Crystal  Space group  Case  Method  Formation energy [eV per atom]
SrCrF₄  #140  ferromagnetically ordered  hybrid DFT (HSE06)  -3.48
CdHg3S3Te  R3m  -  N12  -0.18
ErAgSi  #189  -  DFT-PBEsol  -0.60
WSn₃Se₈  #156  -  rev-vdW-DF2  -0.25